Crystal & System & Theory & Remark & Result \\
\hline
elementary step cyclo[C(CH$_3$)(SiCl)CHCHCHCH]* → (MeCp)* + SiCl* on Si-terminated (210) HfSi in the b < c < a axis convention & - & rev-vdW-DF2 & this method missed its lab check; a lower path, on which other bonds change too, may exist & E$_a$ from the adsorbed reactant 0.64 eV \\
Ge(111) with a single fluorine atom chemisorbed on each first-layer germanium atom & etch step (*Ge)2GeF2 + H(g) → (*Ge)GeHF2 + *Ge• (H• breaking the Ge-Ge back bond; once the site has reacted with 1 F2), 1.25 nm² cell & r2SCAN+rVV10 & an adsorbed atom starts beneath the surface & μ$_⊥$(products adsorbed) − μ$_⊥$(initial surface) per cell, positive toward the vacuum 0.09 e Å \\
gas-phase ligand-exchange reaction VOCl$_3$ + Al(C$_2$H$_5$)$_3$ → VO(C$_2$H$_5$)Cl$_2$ + Al(C$_2$H$_5$)$_2$Cl & - & ωB97M-V//ωB97X-D3(BJ) & - & Eckart-barrier tunneling enhancement factor at the highest saddle point at 100 °C 1; Eckart-barrier tunneling enhancement factor at the highest saddle point at 200 °C 1; Eckart-barrier tunneling enhancement factor at the highest saddle point at 300 °C 1; Eckart-barrier tunneling enhancement factor at the highest saddle point at 400 °C 1 \\
Hf(NMe2)4 adsorbed on GaN(10-10), with one NH2 on each top Ga and one H on each top N & coverage 1.01 per nm², intact & RPBE-D3//r2SCAN+rVV10 & not checked against measurements & adsorption energy, negative when adsorption is favourable -1.10 eV \\